Computed values

1. In₂O₃ (amorphous), O atom (bonded to 3 In; 1.88 Å from the defect) at interstitial H (charge -1; as a hydroxyl; nearest metals In at 2.5 Å, In at 2.6 Å, In at 2.8 Å, In at 2.9 Å and In at 3.0 Å): LAK on r2SCAN geometries (remark: such values missed their lab check; a learned potential made the glass; it may ionize in a larger cell; metals trap two of the electrons, and in HSE06 such forms are almost never as stable as charge +1; includes a lasting rearrangement of the glass; the sign means little, as η is near 1) ¹⁷O quadrupolar coupling constant C_Q 2.18 MHz
2. amorphous In-Ga mixed oxide with a molar In-to-Ga ratio of 1:5, O atom (neighbours Ga at 1.86 Å (which has 4 O), Ga at 1.90 Å (4 O), Ga at 1.92 Å (4 O); 3.82 Å from the defect) at an O vacancy (charge +2; the missing O was bonded to 1 In and 2 Ga; nearest metals In at 1.9 Å, Ga at 2.0 Å, Ga at 2.6 Å, Ga at 2.7 Å and In at 3.3 Å): DFT (r2SCAN) (remark: such values missed their lab check; a learned potential made the glass; includes a lasting rearrangement of the glass) ¹⁷O quadrupolar coupling constant C_Q 5.04 MHz, EFG asymmetry parameter η 0.51
3. amorphous In-Ga-Zn oxide (In:Ga:Zn = 1:2:1), O atom (bonded to 1 In and 2 Ga at 1.92 to 2.07 Å), defect-free, quenched sample 8: LAK on r2SCAN geometries (remark: such values missed their lab check; a learned potential made the glass) ¹⁷O quadrupolar coupling constant C_Q 5.00 MHz
4. amorphous phase of In-Ga-Zn-O with 2:3:1 cation stoichiometry, O atom (bonded to 1 In, 1 Ga and 1 Zn; 3.78 Å from the defect) at interstitial H (charge -1; as a hydroxyl; nearest metals Ga at 2.5 Å, In at 2.7 Å, In at 2.8 Å, In at 3.0 Å and Ga at 3.0 Å): DFT (r2SCAN) (remark: such values missed their lab check; a learned potential made the glass; it may ionize in a larger cell; metals trap two of the electrons, and in HSE06 such forms are almost never as stable as charge +1) ¹⁷O quadrupolar coupling constant C_Q 5.50 MHz, EFG asymmetry parameter η 0.18
5. amorphous In-Zn mixed oxide with a molar In-to-Zn ratio of 1:2, O atom (bonded to 2 In and 2 Zn; 2.98 Å from the defect) at interstitial H (charge -1; as H on metal; nearest metals Zn at 1.6 Å, In at 1.8 Å, Zn at 2.4 Å, Zn at 2.9 Å and Zn at 3.1 Å): HSE06 on r2SCAN geometries (remark: such values missed their lab check; a learned potential made the glass; usually not the lowest form at this charge) ¹⁷O quadrupolar coupling constant C_Q 2.70 MHz
6. amorphous Ga-Zn mixed oxide with a molar Ga-to-Zn ratio of 2:1, O atom (bonded to 2 Ga and 1 Zn; 2.79 Å from the defect) at an O vacancy holding one H (charge +1; as H on metal; the missing O was bonded to 2 Ga and 1 Zn; nearest metals Ga at 1.9 Å, Zn at 2.0 Å, Ga at 2.5 Å, Ga at 2.5 Å and Zn at 3.5 Å): LAK on r2SCAN geometries (remark: such values missed their lab check; a learned potential made the glass; includes a lasting rearrangement of the glass) ¹⁷O quadrupolar coupling constant C_Q 5.65 MHz
7. amorphous phase of In-Ga-Zn-O with 1:3:6 cation stoichiometry, O atom (bonded to 2 In and 1 Ga; 2.40 Å from the defect) at interstitial H (charge +1; as a hydroxyl; nearest metals Ga at 2.4 Å, Ga at 2.5 Å, Zn at 2.8 Å, In at 3.4 Å and Zn at 3.5 Å): DFT (r2SCAN) (remark: such values missed their lab check; a learned potential made the glass) ¹⁷O quadrupolar coupling constant C_Q 2.21 MHz, EFG asymmetry parameter η 0.69
8. amorphous phase of In-Ga-Zn-O with 1:4:1 cation stoichiometry, O atom (bonded to 3 Ga; 2.56 Å from the defect) at an O vacancy holding one H (charge +1; as H on metal; the missing O was bonded to 2 Ga and 1 Zn; nearest metals Zn at 1.6 Å, Ga at 1.7 Å, Ga at 3.1 Å, Ga at 3.1 Å and Ga at 3.3 Å): LAK on r2SCAN geometries (remark: such values missed their lab check; a learned potential made the glass) ¹⁷O quadrupolar coupling constant C_Q 5.10 MHz
9. amorphous In-Ga mixed oxide with a molar In-to-Ga ratio of 1:2, O atom (bonded to 1 In and 2 Ga; 3.63 Å from the defect) at an O vacancy holding two H (charge +2; as one H on metal and a hydroxyl; the missing O was bonded to 3 Ga; nearest metals Ga at 2.0 Å, Ga at 2.1 Å, Ga at 2.3 Å, Ga at 2.8 Å and Ga at 3.1 Å): LAK on r2SCAN geometries (remark: such values missed their lab check; a learned potential made the glass) ¹⁷O quadrupolar coupling constant C_Q 4.54 MHz
10. amorphous In-Ga-Zn oxide (In:Ga:Zn = 3:2:1), O atom (bonded to 2 In and 1 Ga; 3.94 Å from the defect) at interstitial H (charge -1; as a hydroxyl; nearest metals Ga at 2.3 Å, Ga at 2.5 Å, In at 2.6 Å, In at 3.1 Å and In at 3.2 Å): HSE06 on r2SCAN geometries (remark: such values missed their lab check; a learned potential made the glass; metals trap two of the electrons, and in HSE06 such forms are almost never as stable as charge +1; includes a lasting rearrangement of the glass) ¹⁷O quadrupolar coupling constant C_Q 5.93 MHz
11. InGaZnO₄ quenched into the amorphous state at 3 K ps⁻¹, O atom (bonded to 1 In, 1 Ga and 1 Zn; to 2 In, 1 Ga and 1 Zn without the defect; 3.21 Å from the defect) at an O vacancy (charge +2; the missing O was bonded to 1 In and 1 Ga; nearest metals In at 2.3 Å, Zn at 2.9 Å, Ga at 3.1 Å, In at 3.2 Å and In at 3.3 Å): LAK on r2SCAN geometries (remark: such values missed their lab check; a learned potential made the glass; includes a lasting rearrangement of the glass; the sign means little, as η is near 1) ¹⁷O quadrupolar coupling constant C_Q -3.55 MHz
12. amorphous In-Zn oxide (In:Zn = 5:1), O atom (bonded to 4 In; 3.12 Å from the defect) at interstitial H (charge -1; as a hydroxyl; nearest metals Zn at 2.4 Å, In at 2.6 Å, In at 2.9 Å, In at 3.0 Å and In at 3.0 Å): DFT (r2SCAN) (remark: such values missed their lab check; a learned potential made the glass; the structure isn't a minimum in HSE06; it may ionize in a larger cell; metals trap two of the electrons, and in HSE06 such forms are almost never as stable as charge +1; includes a lasting rearrangement of the glass) ¹⁷O quadrupolar coupling constant C_Q -1.96 MHz, EFG asymmetry parameter η 0.34
13. amorphous phase of In-Ga-Zn-O with 3:1:1 cation stoichiometry, O atom (bonded to 2 In and 2 Ga; 2.82 Å from the defect) at interstitial H (charge +1; as a hydroxyl; nearest metals Zn at 2.2 Å, In at 2.4 Å, In at 2.6 Å, Ga at 2.6 Å and In at 2.9 Å): DFT (r2SCAN) (remark: such values missed their lab check; a learned potential made the glass) ¹⁷O quadrupolar coupling constant C_Q -1.80 MHz, EFG asymmetry parameter η 0.44
14. amorphous In-Ga mixed oxide with a molar In-to-Ga ratio of 3:1, O atom (bonded to 2 In and 2 Ga at 1.85 to 2.44 Å), defect-free, quenched sample 8: LAK on r2SCAN geometries (remark: such values missed their lab check; a learned potential made the glass) ¹⁷O quadrupolar coupling constant C_Q 2.72 MHz
15. amorphous In-Ga mixed oxide with a molar In-to-Ga ratio of 1:1, O atom (bonded to 2 In and 1 Ga; 3.17 Å from the defect) at an O vacancy holding one H (charge +1; as H on metal; the missing O was bonded to 1 In and 2 Ga; nearest metals Ga at 1.6 Å, In at 2.2 Å, Ga at 2.8 Å, In at 3.4 Å and Ga at 3.6 Å): LAK on r2SCAN geometries (remark: such values missed their lab check; a learned potential made the glass; includes a lasting rearrangement of the glass) ¹⁷O quadrupolar coupling constant C_Q 4.88 MHz
16. amorphous In-Ga mixed oxide with a molar In-to-Ga ratio of 2:1, O atom (bonded to 1 In and 2 Ga; 3.14 Å from the defect) at an O vacancy (charge 0; the missing O was bonded to 2 In and 2 Ga; nearest metals In at 1.7 Å, Ga at 1.7 Å, In at 2.1 Å, Ga at 2.9 Å and Ga at 3.6 Å): LAK on r2SCAN geometries (remark: such values missed their lab check; a learned potential made the glass; includes a lasting rearrangement of the glass; the sign means little, as η is near 1) ¹⁷O quadrupolar coupling constant C_Q 4.33 MHz